Computed values

threefold-coordinated F next to Mg in HfO₂ at Δμ(O) = −3 eV / VASP (PBEsol, Makov-Payne) / energy depth of the first captured electron 0.000 eV / defect relaxation energy for the first captured electron 0.000 eV / binding energy (BE) 1.02 eV